Calculated properties

Within rev-vdW-DF2, solid Ru(C20H28) (C20H28 has SMILES CC(C)(C)C([c-]1cccc1)C([c-]1cccc1)C(C)(C)C) (molecular crystal, space group P21212, 2 formula units per primitive cell, an ordered model of a disordered crystal) is found to have a d_avg(Ru–C) of 2.171 Å, a shortest intermolecular C···H distance of 2.63 Å, a shortest intermolecular H···H distance of 2.22 Å, a shortest intermolecular C···C distance of 3.38 Å and a shortest intermolecular Ru···C distance of 4.30 Å.